{"formula": "adsorbed In cluster of size n = 5 on Ru(0001)", "case": "unreacted with the surface", "xc": "PBEsol", "remark": "the same calculation in r2SCAN+rVV10 missed its lab check; a larger cell may hold a lower, longer shape; the heaped form may be barely stable, or a saddle", "energy of the heaped or upright form less the flat-lying form [eV]": 0.85}
{"formula": "CHCHN* → C2H2* + N* on the Si-terminated NiSi2(111) surface", "xc": "r2SCAN+rVV10//rev-vdW-DF2", "remark": "the same calculation in rev-vdW-DF2 missed its lab check; the surface itself rearranges", "ETS − EIS, with the adsorbed reactant as initial state [eV]": 2.17}
{"formula": "AlCl3/Ir(111)", "xc": "rev-vdW-DF2", "remark": "this method missed its lab check on binding energies", "adsorption Gibbs free energy ΔG_ads(T, p) at T = 200 °C and p = 10 Pa, harmonic approximation [eV]": -0.78, "adsorption Gibbs free energy ΔG_ads(T, p) at T = 300 °C and p = 10 Pa, harmonic approximation [eV]": -0.52, "adsorption Gibbs free energy ΔG_ads(T, p) at T = 400 °C and p = 10 Pa, harmonic approximation [eV]": -0.27}
{"formula": "O2 as a molecular interstitial in an amorphous oxide with cation composition In:Zn = 1:2", "case": "at a site beside a void where it rests at charge 0 as a triplet O2 molecule, with O bonded to In at 2.52 Å, In at 2.55 Å, and O bonded to Zn at 2.49 Å", "xc": "HSE06 (relaxed in HSE06)", "remark": "a learned potential made the glass; not checked against measurements, and a related check on crystals missed; one site in one model; includes a lasting rearrangement of the glass", "(2−/0) level's depth below the conduction band minimum [eV]": 0.74, "(2−/−) level's depth below the conduction band minimum [eV]": 0.72}
{"formula": "the gas-phase reaction TeEtCl → TeCl + Et", "xc": "a collision-limit estimate on ωB97M-V//PBE0-D3(BJ)", "remark": "not checked against measurements; spin-orbit coupling is treated only roughly", "upper bound on log10(k∞/s⁻¹) at 200 °C": -4.9, "upper bound on log10(k∞/s⁻¹) at 300 °C": -0.8, "upper bound on log10(k∞/s⁻¹) at 400 °C": 2.0}
{"formula": "LiF(100) facet", "case": "ligand transfer F* + Al(CH3)3 → CH3* + AlF(CH3)2, which hands CH3 to a top Li atom (originally bonded to 5 F), 1.18 nm² cell", "xc": "rev-vdW-DF2//r2SCAN+rVV10", "remark": "not checked against measurements", "pre-reaction adsorption energy, negative for a bound state [eV]": -0.97}
{"formula": "Si on the Al site at the coincidence interface between RuAl(110) and N-terminated TiN(111)", "case": "one solute atom per 1.64 nm², matched at 13:21 surface cells, rotated by 11.3°, TiN strained by 1.7% and -1.2%", "xc": "r2SCAN", "remark": "not checked against measurements; an idealized interface, with no sites tried inside the TiN", "impurity segregation energy at the most favourable site with respect to a substitutional lattice site in bulk RuAl (negative = exothermic) [eV]": 0.02}
{"formula": "charge-compensated La/Sc co-doped polar orthorhombic HfO2 (Pca2_1) with La on 3.12% and Sc on 3.12% of cation sites and vacancies on 1.56% of O sites", "case": "stress-free, one quasi-random Hf30LaScO63 cell, uniform polarization reversal with oxygen crossing the cation planes, through Pbcm", "xc": "r2SCAN", "remark": "the same calculation in r2SCAN+rVV10 missed its lab check; real films switch at far lower fields", "homogeneous-switching coercive field from the path's steepest slope, forward [MV/cm]": 18.6, "Ec,int from the path's maximum slope, backward direction [MV/cm]": 18.3}
{"formula": "[YF2(OH)(H2O)4] in water", "case": "capped octahedral, singlet", "xc": "B3LYP-D4/C-PCM with no outer waters", "minimum bond length r_min(Y–F) [Å]": 2.130, "Y–F bond length (max) [Å]": 2.136, "length of the Y–O(H) bond [Å]": 2.212, "shortest Y–O(water) distance [Å]": 2.483, "longest Y–water bond distance [Å]": 2.521}
{"formula": "amorphous In-Ga-Zn oxide (In:Ga:Zn = 4:2:3)", "case": "O atom (bonded to 2 In and 2 Zn; 3.02 Å from the defect) at an O vacancy (charge 0; the missing O was bonded to 4 In; nearest metals In at 2.2 Å, In at 2.2 Å, In at 2.4 Å, In at 2.4 Å and In at 3.1 Å)", "xc": "HSE06 on r2SCAN geometries", "remark": "such values missed their lab check; a learned potential made the glass", "¹⁷O quadrupole coupling constant (C_Q) [MHz]": 4.38}
{"formula": "Cu", "sg": "Fm-3m", "case": "interstitial N-N pair, 108-site supercell", "xc": "r2SCAN", "remark": "not checked against measurements; only an order of magnitude, with no vibrational entropy", "log₁₀ Keq for the pairing reaction X + Y ⇌ XY at 100 °C (dilute limit, concentrations normalized per host atom)": 2.5, "log₁₀ Keq for the pairing reaction X + Y ⇌ XY at 400 °C (dilute limit, concentrations normalized per host atom)": 1.6}
{"formula": "solid Ti(C8H16O2S)2 (C8H16O2S has SMILES CC(C)([O-])CSCC(C)(C)[O-])", "case": "molecular crystal, space group C2/c, 2 formula units per primitive cell", "xc": "PBE0-D4//rev-vdW-DF2", "remark": "the same calculation in rev-vdW-DF2 missed its lab check on differences between like compounds", "static sublimation energy without vibrational contributions [kJ mol⁻¹]": 118.3, "ΔH_subl at 298 K (est., static energy less 2RT) [kJ mol⁻¹]": 113.4, "DFT-D4 dispersion term in the electronic sublimation energy [kJ mol⁻¹]": 131.1}